Simulation summary

Within r2SCAN+D3(BJ), a neutral V(In) center (next to 1 As and 3 Sb) in In5P2AsSb2 (space group Cm) (30-atom supercell) (remark: doubtful: the moment doesn't fit the electron count, so bands are partly filled on this k-mesh) is found to have a cell spin magnetic moment of 0.777 μB and a largest local magnetic moment (spin contribution) of 0.142 μB.
Within SCAN, a neutral Na(Nb) center in Na2TaNbO6 (space group R-3) (40-atom supercell) is found to have a cell spin magnetic moment of 4 μB and a largest local magnetic moment (spin contribution) of 0.406 μB.
A neutral C vacancy (site 2 of 2) in graphite (C) (space group P63/mmc) (36-atom cell) was studied in SCC-DFTB+LJ (tight binding) (remark: doubtful: the moment doesn't fit the electron count, so bands are partly filled on this k-mesh), where its cell spin magnetic moment equals 1.667 μB and its largest local magnetic moment (spin contribution) equals 0.389 μB.
Within HSEsol, a neutral V(Si) center (4-fold site) in Ge2SiN4 (space group R3m) (28-atom supercell) (remark: doubtful) is found to have a cell spin magnetic moment of 0.500 μB and a largest local magnetic moment (spin contribution) of 0.495 μB.